Calculated properties

Within PBEsol on HSE06 geometries, a C-on-Si antisite paired with substitutional O on the C site (CSi–OC) in 4H-SiC (4H polytype, charge +1, spin 1/2, on the hexagonal site of C and the quasi-cubic site of Si, about Cs symmetry, nucleus: Si with 4 C at 1.87 to 1.93 Å, 3.04 Å from the atom with the most spin, mean of 2 alike) (remark: the isotropic part lacks core polarization) is found to have a ²⁹Si isotropic hyperfine coupling constant of -13.5 MHz and an axial component b of the ²⁹Si hyperfine tensor (A∥ = a + 2b) of -2.22 MHz.